AuH2P [I-42d] by an optimally tuned hybrid (PBE-based, with a spin-orbit correction) → theoretical excess of the least direct gap over the band gap, by the optimally tuned hybrid 0.00 eV
AgBiKNa [P2_1/c] by r2SCAN+rVV10 → volume 29.3 Å³/atom
PtHfO4 [I41md], temperature: 300, grain: 20 by Boltzmann equation in PET-MAD, on a structure that the potential relaxed and DFT didn't → mean lattice thermal conductivity at 300 K by the Boltzmann equation in a learned potential 16.28 W/(m K), lattice thermal conductivity in its best direction at 300 K by the Boltzmann equation in a learned potential 19.39 W/(m K), lattice thermal conductivity in its worst direction at 300 K by the Boltzmann equation in a learned potential 14.72 W/(m K), ratio of the best direction's lattice thermal conductivity to the worst's at 300 K by the Boltzmann equation in a learned potential 1.32, mean lattice thermal conductivity with one isotope of each element at 300 K by the Boltzmann equation in a learned potential 16.37 W/(m K), mean width of the phonons, as a share of their frequency, at 300 K by the Boltzmann equation in a learned potential 1.0 %
Bi2Sn2Te5 [P-3m1] by HSE06 with spin-orbit coupling → band gap by HSE06 with spin-orbit coupling 0.10 eV, inversion energy by HSE06 (negative if inverted) -0.24 eV, topological band gap by HSE06 0.10 eV
MgN2Th [R-3m] by r2SCAN → volume 14.8 Å³/atom
CeO8PbV2 [I-4m2] by r2SCAN, of the electrons alone, at long wavelengths → refractive index 2.506, birefringence 0.207
BBiMgO4 [Pbcn] by r2SCAN+rVV10 → volume 12.6 Å³/atom
Rb2C6H [R-3m] by PBE → volume 16.5 Å³/atom
H3KMg [Pm-3m] by HSE06 → theoretical band gap 3.54 eV
S3Ta [P-1] by HSE06 → theoretical band gap 0.91 eV; vs measured: S3Ta (phase not stated): optical gap = 0.16 eV (charge density wave state, full gap 2Delta, optical conductivity)
Ga2LiO6Sb [R3] by r2SCAN → density 6.00 g/cm³, cohesive energy 4.62 eV/atom
Na2PdO3 [C2/m] by r2SCAN, of the electrons alone, at long wavelengths → refractive index 2.360, birefringence 0.629
MgP2Sr2 [Cmc2_1] by r2SCAN+rVV10 → volume 26.6 Å³/atom
Zr4C3Se [R-3m] by r2SCAN → energy of formation -1.15 eV/atom
CsO2Sc [I-42d] by r2SCAN+rVV10 → net moment 0.00 μB/atom
NbO4Sb [C2/c] by a calculation of effective masses (r2SCAN on HSE06's structure, without spin-orbit coupling) → hole mass in the lightest direction 0.30 mₑ, hole mass in the heaviest direction 2.39 mₑ, holes' distance to the next band at their edge 0.62 eV, electrons' least distance to the next band, among the states near their edge 0.40 eV, holes' least distance to the next band, among the states near their edge 0.52 eV
O5PTa [Cc] by r2SCAN → density 5.45 g/cm³, energy above competing phases 20 meV/atom, cohesive energy 6.44 eV/atom
LiSbSCl2 [Cmcm] by HSE06 → theoretical least direct gap 2.87 eV
tetragonal SiS2 [I-42d] by a calculation of masses (PBEsol's bands fitted to HSE06's, without spin-orbit coupling) → assured density-of-states mass of the electrons in HSE06 0.48 mₑ
ScZrMoTc3 [R3m] by anisotropic Eliashberg theory in r2SCAN → superconducting temperature by anisotropic Eliashberg theory in r2SCAN 8.6 K
CuPdZn2 [Fm-3m] by r2SCAN → width of the hyperbolic range of photon energy 0.00 eV, chroma C* 32, lightness L* 93, redness a* 0.00, yellowness b* 32, least plasma energy over polarisations 9.17 eV
Hg2BOF3 [Pnma] by r2SCAN+rVV10 → net moment 0.00 μB/atom
AlMg4NaP4 [C2/m] by HSE06 → theoretical least direct gap 1.58 eV
Ca2F5OY [Imm2] by PBEsol → strongest Raman line above 50 cm⁻¹ 418 cm⁻¹, scattering efficiency of the strongest Raman line above 50 cm⁻¹ 7.5 10⁻⁹ per cm and steradian, scattering efficiency of all the Raman lines above 50 cm⁻¹, longitudinal ones aside 65.4 10⁻⁹ per cm and steradian, share of the strongest Raman line in the area of all above 50 cm⁻¹, longitudinal ones aside 11 %